| Compound | Symmetry | Case | Method | Remark | Result |
|---|---|---|---|---|---|
| beta-Si3N4 | P63/m | Pt on Si's site, charge -1, spin 1/2, about C1 symmetry, nucleus: N with 2 Si at 1.66 Å and 1 Pt at 2.12 Å, 2.12 Å from the atom with the most spin | hybrid DFT (HSE06) | - | integrated p spin density inside the atomic PAW sphere 0.137 electrons |
| α-cristobalite SiO2(101) with 4.9 Si-CH3 per nm² | - | etch step (*O)3Si(CH3) + HF(g) → (*O)3SiF + CH4(g) (HF replacing CH3), surface area of 1.63 nm² per cell | r2SCAN+rVV10 | this method missed its lab check on barriers | intrinsic barrier from the adsorbed state 1.92 eV; transition-state energy relative to the separated reactants 1.45 eV; reverse barrier from the adsorbed products 3.21 eV |
| IrO⁺ formation from gas-phase IrO2 (e⁻ + IrO2 → IrO⁺ + O + 2e⁻) | - | - | CCSD(T)//ωB97X-D3(BJ) | not checked against measurements; a large triples correction; includes a large, rough spin-orbit shift | thermochemical reaction threshold ΔE(0 K) 15.00 eV |
| gaseous CF3CH=CHCF3 | - | name: (E)-1,1,1,4,4,4-hexafluoro-2-butene | r2SCAN-D4//ωB97X-D3(BJ) | this method's mean absolute error is over its lab check's limit | VIE 11.61 eV; adiabatic electron affinity EA_ad 0.70 eV |
| rutile-type TiO2(110) slab with 7.8 HBr per nm² adsorbed on its originally bare surface | - | surface area of 1.15 nm² per cell | r2SCAN+rVV10 | sensitive to the slab's thickness | pre-modification mean Bader charge of surface Ti that becomes bonded to 1 added Br 2.33 e; mean Bader charge of surface Ti bonded to 1 added Br, after modification 2.28 e; average initial length of the Ti–O back bonds left unbroken by the modification, for surface Ti atoms that bond to 1 added Br 1.911 angstrom; average backbond length to O after the modification for surface Ti bound to 1 of the added Br (intact backbonds only) 1.996 angstrom |
| isolated He⁰–Al⁰ atom pair | - | lowest-energy electronic solution found, head-on encounter, energy as E_CM | scalar-relativistic Hartree-Fock | not checked against measurements | turning-point distance for a collision energy of 1 eV 1.756 angstrom; turning-point distance for a collision energy of 3 eV 1.330 angstrom; turning-point distance for a collision energy of 10 eV 1.009 angstrom; turning-point distance for a collision energy of 30 eV 0.767 angstrom; turning-point distance for a collision energy of 100 eV 0.518 angstrom; turning-point distance for a collision energy of 300 eV 0.3011 angstrom |
| amorphous-phase In2O3 | - | In atom (with a share of the trapped electrons; neighbours O at 2.10, 2.11, 2.21 and 2.32 Å; nearest metal In at 2.96 Å; 1.51 Å from the defect) at an O vacancy (charge 0; the missing O was bonded to 3 In; nearest metals In at 1.5 Å, In at 2.0 Å, In at 2.3 Å, In at 3.4 Å and In at 3.6 Å) | DFT (r2SCAN) | not checked against measurements; a learned potential made the glass; it may ionize in a larger cell; with the core hole its sign may differ | In 1s binding energy shift in the initial-state approximation, relative to the In mean in the pristine film 0.28 eV; initial-state ΔBE(In 1s) vs. the same atom without the defect 0.61 eV |
| cubic Pd | Fm-3m | slip by 1/6[11-2] on the (111) plane, generalized planar fault energy path for twinning, starting from an existing ISF, slip on the adjacent plane | DFT (r2SCAN) | - | Burgers vector magnitude of the slip 1.596 angstrom |